DFT results

When BiPO₄ [Cmcm] is calculated with r²SCAN+D4, the wavenumber of the lowest-lying optical phonon at the Brillouin zone centre (negative if imaginary) is -37.26 cm⁻¹, the mean electronic dielectric constant ε_∞ is 3.953 and the static refractive index n(0) averaged over directions is 1.988. When LaZn₃Al [I4mm] is calculated with PET-OMat-S (machine-learned potential), the wavenumber of the lowest-lying optical phonon at the Brillouin zone centre (negative if imaginary) is 60.35 cm⁻¹. When MgCd2S3 [P-3m1] is calculated with r²SCAN+D3(BJ)-ATM, the wavenumber of the lowest-lying optical phonon at the Brillouin zone centre (negative if imaginary) is 80.10 cm⁻¹, the mean electronic dielectric constant ε_∞ is 6.652, the static refractive index n(0) averaged over directions is 2.579 and the linear birefringence (e-ray index minus o-ray index) is -0.008. When TaSnSSe₃ [P3m1] ([112̄0], [11̄00] shear strain component = +3%) is calculated with rVV10, the wavenumber of the lowest-lying optical phonon at the Brillouin zone centre (negative if imaginary) is 22.01 cm⁻¹. When CuPt₄ [I4/m] (-1.6% isotropic strain within the (001) plane) is calculated with HSE06, the wavenumber of the lowest-lying optical phonon at the Brillouin zone centre (negative if imaginary) is 100.4 cm⁻¹. When Co₃Nb₂O₈ [P1̄] is calculated with SevenNet-l3i5 (machine-learned potential), the wavenumber of the lowest-lying optical phonon at the Brillouin zone centre (negative if imaginary) is 97.61 cm⁻¹. When PbZnSn₂Sb₄ [I4̄] (pressure: 4.5 GPa) is calculated with r2SCAN, the wavenumber of the lowest-lying optical phonon at the Brillouin zone centre (negative if imaginary) is -25.96 cm⁻¹. We ran HSE06 on YAgS2 [P212121] (on the lattice of YAgSe2) (remark: doubtful) and found that its wavenumber of the lowest-lying optical phonon at the Brillouin zone centre (negative if imaginary) is 20.66 cm⁻¹. We ran PET-OMAD-S (machine-learned potential) on Pd₂Ni₄ZnCd₅ [I4/mmm] (pressure: 3 GPa) and found that its wavenumber of the lowest-lying optical phonon at the Brillouin zone centre (negative if imaginary) is 78.00 cm⁻¹. When Mg₂Pd₃Sb [P3̄m1] (-2.4% isotropic strain within the (0001) plane) is calculated with HSE06, the wavenumber of the lowest-lying optical phonon at the Brillouin zone centre (negative if imaginary) is 75.52 cm⁻¹. When Pd3In2 [P-3m1] is calculated with MACE-MPA-0 (machine-learned potential), the wavenumber of the lowest-lying optical phonon at the Brillouin zone centre (negative if imaginary) is 59.72 cm⁻¹. When Ca₂MgSe₃ [P3̄m1] is calculated with PBEsol, the wavenumber of the lowest-lying optical phonon at the Brillouin zone centre (negative if imaginary) is 91.60 cm⁻¹, the mean electronic dielectric constant ε_∞ is 6.131, the mean linear thermal expansivity at 300 K is 15.39 10⁻⁶/K, the CTE perpendicular to c at 300 K is 15.58 10⁻⁶/K, the linear thermal expansion coefficient parallel to the c axis at 300 K is 15.01 10⁻⁶/K and the mode-averaged Grüneisen parameter at T = 300 K is 1.547. When Pb₂HfZrO₆ [P1] (pressure: 6 GPa) is calculated with HISS, the wavenumber of the lowest-lying optical phonon at the Brillouin zone centre (negative if imaginary) is 33.27 cm⁻¹. We ran HSE06 on Ti₅Cu [Cmmm] and found that its wavenumber of the lowest-lying optical phonon at the Brillouin zone centre (negative if imaginary) is 113.3 cm⁻¹. When SrCuGa [P4/nmm] is calculated with MACE-MPA-0 (machine-learned potential), the wavenumber of the lowest-lying optical phonon at the Brillouin zone centre (negative if imaginary) is 21.11 cm⁻¹. We ran r2SCAN on Cu₂ZnSiSe₂Te₂ [Fmm2] (uniaxially strained by +2% along [001]) and found that its wavenumber of the lowest-lying optical phonon at the Brillouin zone centre (negative if imaginary) is 58.54 cm⁻¹.